We ran r2SCAN meta-GGA on SrMg2In3 [P63/mmc] and found that its ε_1 at 633 nm is -23 and its ε″(633 nm) is 20.
When PdPtAuSn [I-4m2] is calculated with r2SCAN meta-GGA, the ε_1 at 633 nm is -0.75 and the ε″(633 nm) is 13.
When YMgRh2 [P4/mmm] is calculated with r2SCAN meta-GGA, the ε_1 at 633 nm is -3.9 and the ε″(633 nm) is 18.
When CaNi2Al [Pmmn] is calculated with r2SCAN meta-GGA, the ε_1 at 633 nm is -5.1 and the ε″(633 nm) is 14.
We ran r2SCAN meta-GGA on Gd3RhAl3Ge2 [P-62m] and found that its ε_1 at 633 nm is 8.5 and its ε″(633 nm) is 20.
We ran r2SCAN meta-GGA on Au4AlP10 [R3m] and found that its ε_1 at 633 nm is 14 and its ε″(633 nm) is 7.0.
When HfNbS4 [C2/m] is calculated with r²SCAN+rVV10, the ε_1 at 633 nm is 8.2 and the ε″(633 nm) is 8.5.
We ran r2SCAN meta-GGA on Pd5GaSe [P4/mmm] and found that its ε_1 at 633 nm is -10 and its ε″(633 nm) is 23.